Formula	Space group	Case	Theory	Remark	Result
rhombohedral Ba2LaTaO6	#148	Pb_{Ta} defect, 1-in-4 replacement	GGA-PBEsol	-	net spin moment of the cell 1 μB; largest spin moment on one atom 0.123 μB
cubic scandium(III) oxide	#206	Br_{O} defect, 1-in-24 replacement	GGA-PBEsol	-	net spin moment of the cell 1 μB; largest spin moment on one atom 0.141 μB
Mg2Cd2ZnS5	Cm	Cu substituting for Zn, 1 in 5	LDA	-	net spin moment of the cell 1 μB; largest spin moment on one atom 0.322 μB
CuAu-ordered copper indium disulfide	-	Cr_{In} defect, 1-in-8 replacement	PBEsol+SOC	-	net spin moment of the cell 2.936 μB; largest spin moment on one atom 3.012 μB; largest orbital moment on one atom, in size 0.036 μB
Na5H4F	R-3m	neutral Na vacancy (site 3 of 3), 30-atom cell	r²SCAN	-	net spin moment of the cell 1 μB; largest spin moment on one atom 0.143 μB
magnesium metasilicate ilmenite	-	Fe_{Mg} defect, 1-in-8 replacement	r2SCAN+rVV10	-	net spin moment of the cell 4 μB; largest spin moment on one atom 3.468 μB
indium orthovanadate-III	-	Zn_{V} defect, 1-in-6 replacement	r²SCAN	-	net spin moment of the cell 3 μB; largest spin moment on one atom 0.888 μB
Ga5P3As2	Imm2	neutral P vacancy (site 2 of 2), 50-atom cell	r²SCAN	-	net spin moment of the cell 1 μB; largest spin moment on one atom 0.183 μB
tetragonal AgBGeO4	#82	Va_{Ge}^{×} defect, 28-site supercell	TASK	-	net spin moment of the cell 4 μB; largest spin moment on one atom 0.536 μB
tetragonal Cd2GeSiP4	#82	Sn_{P} defect, 1-in-20 replacement	GGA-PBEsol	doubtful: the moment doesn't fit the electron count, so bands are partly filled on this k-mesh	net spin moment of the cell 0.749 μB; largest spin moment on one atom 0.113 μB
rhombohedral OsTlCl6	#166	Cl_{Os}^{×} defect, 32-site supercell	GGA-PBEsol	-	net spin moment of the cell 3 μB; largest spin moment on one atom 1.540 μB
monoclinic NaPb2O6I	#14	N_{O} defect (site 3 of 3), 1-in-24 replacement	r2SCAN+rVV10	-	net spin moment of the cell 1 μB; largest spin moment on one atom 0.680 μB
rhombohedral BeCd3S2Te2	#160	Va_{Be}^{×} defect, 32-site supercell	r²SCAN	doubtful: the moment doesn't fit the electron count, so bands are partly filled on this k-mesh	net spin moment of the cell 1.556 μB; largest spin moment on one atom 0.257 μB
Mg2PN3	Cmc21	Sb substituting for Mg, 6.25% Sb	r²SCAN	-	net spin moment of the cell 1 μB; largest spin moment on one atom 0.177 μB
CuAu-I-type PtMn	-	W_{Pt} defect, 1-in-16 replacement	rVV10	-	net spin moment of the cell 0.000 μB
tetragonal lanthanum orthoniobate	-	Re_{Nb} defect, 1-in-8 replacement	LDA	-	net spin moment of the cell 2.002 μB; largest spin moment on one atom 1.309 μB
monoclinic Zn2SnSi2O8	#12	Zn_{Si}^{×} defect, 26-site supercell	GGA-PBEsol	doubtful	net spin moment of the cell 0.499 μB; largest spin moment on one atom 0.113 μB
h-BN	P63/mmc	Zn substituting for B, 1 in 24	LDA+U	-	net spin moment of the cell 1 μB; largest spin moment on one atom 0.123 μB
orthorhombic Cs2Mn3Se4	#72	Fe_{Mn} defect (site 1 of 2), 1-in-12 replacement	r²SCAN	not the ground state	net spin moment of the cell 59 μB; largest spin moment on one atom 4.506 μB
β-BaV2P4O14	-	Cl_{O} defect (site 5 of 7), 1-in-28 replacement	TM	-	net spin moment of the cell 9 μB; largest spin moment on one atom 2.129 μB
rhombohedral LaSAt	#166	Va_{At}^{×} defect, 24-site supercell	LDA	doubtful: the moment doesn't fit the electron count, so bands are partly filled on this k-mesh	net spin moment of the cell 0.607 μB; largest spin moment on one atom 0.062 μB
Li3NbO4	P2/c	Pb substituting for Li (site 2 of 3), 1 in 12	LDA	-	net spin moment of the cell 1 μB; largest spin moment on one atom 0.576 μB
tetragonal diiron silicide	#123	Os_{Fe} defect (next to 12 Fe and 2 Si), 1-in-16 replacement	GGA-PBEsol	doubtful	net spin moment of the cell 8 μB
monoclinic Ba2CN2Br2	#12	S_{Br} defect, 1-in-8 replacement	TM	-	net spin moment of the cell 1 μB; largest spin moment on one atom 0.430 μB
Hf3ZrS7Se	Pm	neutral S vacancy (site 1 of 7), 24-atom cell	r2SCAN+rVV10	doubtful: the moment doesn't fit the electron count, so bands are partly filled on this k-mesh	net spin moment of the cell 1.616 μB; largest spin moment on one atom 0.171 μB
tetragonal SnSi5C6	#115	Va_{C}^{×} defect (site 2 of 3), 48-site supercell	GGA-PBEsol	doubtful	net spin moment of the cell 0.334 μB; largest spin moment on one atom 0.020 μB
monoclinic La2CrO6	#15	N_{O} defect (site 3 of 3), 1-in-24 replacement	optB88-vdW	-	net spin moment of the cell 1 μB; largest spin moment on one atom 0.815 μB
cubic bismuth orthosilicate	#220	vanadium at the silicon position, 1-in-6 replacement	r²SCAN	-	net spin moment of the cell 1 μB; largest spin moment on one atom 0.754 μB
trigonal Sn2Ge9Si	#156	Al_{Sn} defect (site 1 of 2), 1-in-8 replacement	r²SCAN	doubtful: the moment doesn't fit the electron count, so bands are partly filled on this k-mesh	net spin moment of the cell 0.555 μB; largest spin moment on one atom 0.028 μB
cinnabar-type HgSe	P3221	Mo substituting for Hg, 1 in 12	PBEsol+SOC	doubtful: the moment doesn't fit the electron count, so bands are partly filled on this k-mesh	net spin moment of the cell 2.217 μB; largest spin moment on one atom 1.787 μB; largest orbital moment on one atom, in size 0.034 μB
tetragonal potassium manganese trichloride	#140	Br_{Cl} defect (2-fold site), 1-in-24 replacement	r²SCAN	-	net spin moment of the cell 0.000 μB; largest spin moment on one atom 4.508 μB
trigonal Mg3Cd3Se4Te2	#156	Bi_{Te} defect (next to 4 Cd), 1-in-8 replacement	r2SCAN+D3(BJ)	doubtful: the moment doesn't fit the electron count, so bands are partly filled on this k-mesh	net spin moment of the cell 0.771 μB; largest spin moment on one atom 0.234 μB